{"formula": "Cu1 Ni1(100) surface", "sg": "Pnma, #62", "case": "slab thickness = 3.5 Å", "xc": "PBEsol+DMFT", "largest screened d-shell local moment in the paramagnetic phase [μB]": 0.547, "largest instantaneous d-shell magnetic moment [μB]": 1.018, "QP mass enhancement": 3.554}
{"formula": "ordered KLi2Sb0.5As0.5", "sg": "Pmm2, #25", "xc": "DFT-PBEsol", "computed band gap [eV]": 0.7}
{"formula": "Ti3ZnAl", "sg": "Cmcm", "case": "(010) surface, 10.3 Å film", "xc": "MS-PBEl", "remark": "doubtful: it includes the strain energy of another functional's geometry", "γ_surf [J m⁻²]": 2.4}
{"formula": "beta-CsBiS2(001) surface", "case": "slab thickness = 10.8 Å", "xc": "r2SCAN+SOC", "remark": "doubtful: it includes the strain energy of another functional's geometry", "γ_surf [J m⁻²]": 0.2}
{"formula": "Cd1 Li1 P1 Se4(100) surface", "sg": "I-4, #82", "case": "slab thickness = 12.4 Å", "xc": "DFT-r2SCAN", "γ_surf [J m⁻²]": 0.3}
{"formula": "Cr1 V3 W1(001) surface", "sg": "C2/m, #12", "case": "slab thickness = 11.7 Å", "xc": "DFT-HSE06", "work function Φ [eV]": 3.7}
{"formula": "Hf1 N6 Ti4 Zr1", "sg": "P3m1, #156", "case": "neutral Hf antisite on the Ti site (HfTi) (site 1 of 4), 48-atom host supercell", "xc": "DFT-PBEsol", "DOS within ~0.4 eV of E_F [states/eV per atom]": 0.382}
{"formula": "Bi1 Cs4 Cu2 Sb1", "sg": "Amm2, #38", "xc": "DFT-PBEsol", "K_0 [GPa]": 13}